Calculated properties

| Formula | Space group | Functional | Result |
|---|---|---|---|
| MnY2Ge3 | Pmm2, #25 | DFT (r2SCAN) | Y 4d contribution to N(EF) in states per eV per Y atom 0.63; Mn 3d contribution to N(EF) in states per eV per Mn atom 0.63; Ge 4s contribution to N(EF) in states per eV per Ge atom 0.044; Ge 4p contribution to N(EF) in states per eV per Ge atom 0.19 |
| Co21Ti2B6 | Fm-3m, #225 | DFT (r2SCAN) | cell volume per atom 9.8 A^3/atom |
| AuPd5Sc6 | Cmmm, #65 | DFT (r2SCAN) | Sc 3d contribution to N(EF) in states per eV per Sc atom 0.70; Pd 4d contribution to N(EF) in states per eV per Pd atom 0.19; Au 5d contribution to N(EF) in states per eV per Au atom 0.10 |
| SrSbS2F | P4/nmm, #129 | r2SCAN+rVV10 | electron effective mass mn* (density of states) 0.93 mₑ; CB effective density of states at room temperature 2.3e+19 cm⁻³; energy offset of the second conduction band from the first 0.00 eV; effective hole mass 0.079 mₑ; mdh* 0.64 mₑ; effective density of states for holes at room temperature 1.3e+19 cm⁻³ |
| Cu2Zr2P3 | C2/m, #12 | DFT (r2SCAN) | average QTAIM charge of Zr 1.72 e; average QTAIM charge of Cu 0.18 e; average QTAIM charge of P -1.26 e |
| SrCuAuSn2 | I-4m2 | DFT (r2SCAN) | ρλ figure of merit along the worst transport axis 17.2 ×10⁻¹⁶ Ω m² |
| PuKO2 | R-3m, #166 | DFT (r2SCAN) | E_hull 0.0 meV atom⁻¹; cohesive energy per atom 5.16 eV per atom; volumetric mass density 7.53 g/cm3; formation energy E_f calculated with spin–orbit coupling (SOC) -2.704 eV per atom |
| Sr2Au5Ga2 | P4/mmm | DFT (r2SCAN) | spectral width of the indefinite-permittivity range 0.00 eV; average interband ε₂ between 800 and 2500 nm 42 |
| Co2IrAl3 | P4/mmm | DFT (r2SCAN) | logarithmic volume derivative of the magnetic moment 2.91; bulk modulus B 203 GPa |
| Ti3Ni4Bi2Sb2 | I-42m | DFT (r2SCAN) | Eg (r2SCAN, no SOC) 0.61 eV |
| Bi2Ag2Ba | I4/mmm, #139 | r2SCAN+rVV10 | optical absorption per unit volume of a small spherical particle in water between 400 and 700 nm 14 μm²/μm³; optical absorption per unit volume of a small spherical particle in water between 700 and 1350 nm 5.7 μm²/μm³ |
| CoMnTiSi | F-43m, #216 | hybrid DFT (HSE06) | theoretical energy band gap 1.53 eV |
| La2YRh4Ge3 | P-4m2 | DFT (r2SCAN) | ε″ (interband, 0.5 eV) 42; ε″ (interband, 0.75 eV) 38; ε″ (interband, 1 eV) 30; ε″ (interband, 1.25 eV) 20; ε″ (interband, 1.5 eV) 16; ε″ (interband, 2 eV) 19 |
| Sc6Mn2Sb | Immm | DFT (r2SCAN) | ρλ figure of merit along the worst transport axis 95.9 ×10⁻¹⁶ Ω m² |
| GaPt5Sc2 | Pbam, #55 | DFT (r2SCAN) | optical absorption per unit volume of a small spherical particle in water between 400 and 700 nm 10 μm²/μm³; optical absorption per unit volume of a small spherical particle in water between 700 and 1350 nm 2.9 μm²/μm³ |
| Zn5Mn3 | Cmmm, #65 | DFT (r2SCAN) | spectral width of the indefinite-permittivity range 0.00 eV; average interband ε₂ between 800 and 2500 nm 38 |